Computed values

Compound, Space group, System, Theory, Remark, Result
O₇Pt₂Sm₂ pyrochlore, -, -, r2SCAN, -, shear modulus of elasticity 94 GPa; elastic modulus 246 GPa
GdScO3, Pnma, -, r2SCAN, -, theoretical E_P at the smallest direct gap 0.22 eV
hexagonal Ba₂INi₂, P-6m2, -, "Meep, on r²SCAN", -, extinction ratio of the wire grid at 248 nm 14.0 dB; TM transmittance of the wire-grid polarizer at 248 nm 52 %
orthorhombic distrontium germanide, Pnma, -, Boltzmann equation in r²SCAN, -, "Wigner coherence term as a fraction of the total lattice thermal conductivity at 300 K (r2SCAN, Boltzmann transport) 16.00 %; ratio of largest to smallest principal lattice thermal conductivity at 300 K from the phonon Boltzmann equation at the r²SCAN level 1.08; smallest principal value of the lattice thermal conductivity tensor at 300 K from the Boltzmann transport equation with r²SCAN 1.17 W m-1 K-1; average frequency-normalised phonon linewidth at 300 K (Boltzmann transport, r2SCAN) 2.60 %; orientation-averaged phonon thermal conductivity at 300 K from r²SCAN Boltzmann transport calculations 1.22 W m-1 K-1"
Li4Ni3Ti5O16, P2/m, -, r²SCAN+U, -, max. atomic moment 1.67 μ_B; magnetisation μ_0M 0.00 T; energy of the lowest non-ferromagnetic order relative to the ferromagnetic state -1 meV per magnetic atom
Hf3PtN, Pnma, (101) surface, r2SCAN, -, surface energy σ 2.20 J/m^2
monoclinic As₂BaO₈Zr (11-2), C2/m, -, r²SCAN+rVV10, -, surface energy σ 0.76 J/m^2
cubic dimagnesium silicide, Fm-3m, -, an optimally tuned hybrid (PBE-based), -, theoretical lowest direct band gap minus fundamental band gap from the optimally tuned hybrid 1.86 eV; tuned short-range Fock exchange fraction α 15.8 %; second central moment of the Wannier function used in the tuning procedure 4.77 Å²
Ti3Cu3O, Fd-3m, (100) surface, r2SCAN, -, surface energy σ 2.10 J/m^2
monoclinic B₂Pt₅ (20-1), C2/c, -, r2SCAN, -, vacuum work function 5.58 eV
triclinic CuGd₃O₆ (2-11), P-1, -, r²SCAN+U, -, E_vac − E_VBM 5.88 eV
orthorhombic InK₂Sb (112), Cmcm, -, r2SCAN, perhaps lowered by a distortion, surface energy σ 0.10 J/m^2
cubic InTh₃, Pm-3m, -, r2SCAN, -, shear modulus of elasticity 37 GPa; elastic modulus 93 GPa
triclinic Cu₃O₁₈Se₆Tl₂, P-1, -, r²SCAN+U, -, compression modulus 29 GPa
orthorhombic O₃TiY, -, -, r²SCAN+U, without scattering by spins, "BTE-calculated LTC along the a axis at 300 K using r2SCAN+U 6.32 W m-1 K-1; lattice thermal conductivity along the b axis at 300 K (BTE, r2SCAN+U) 5.83 W m-1 K-1; κ_L along c at 300 K (r2SCAN+U, phonon BTE) 5.94 W m-1 K-1; maximum directional κ_L at 300 K from the r2SCAN+U phonon Boltzmann transport equation 6.32 W m-1 K-1; orientation-averaged κ_ph at 300 K with all elements monoisotopic (Boltzmann transport, r2SCAN with a Hubbard U correction) 6.05 W m-1 K-1"
Sc5GeTe5, C2/m, (101) surface, r²SCAN+rVV10, -, vacuum work function 4.01 eV